At the r2SCAN ΔSCF on r2SCAN+rVV10 geometries level, an N atom (in C8H26N4Zr; bonded to 2 C and Zr; one of 2 alike) of reacted Zr(NMe2)4 (turned into C8H26N4Zr (with H2 from the slab, on O)) on OH-terminated m-HfO₂(001) (7.6 bridging OH nm⁻²) (surface coverage 0.95 nm⁻²) (remark: not checked against measurements; other products may be lower) shows a core-level shift (CLS) of N 1s relative to N with 2 C and one Zr as bonded neighbours in the isolated Zr(NMe2)4 molecule of 0.22 eV, an initial-state term of the N 1s BE shift against N bonded to 2 C and Zr in tetrakis(dimethylamido)zirconium(IV) vapour of 1.14 eV and a final-state effect in the N 1s core-level binding energy shift with respect to N coordinated to 2 C and Zr in gas-phase TDMAZ of -0.92 eV.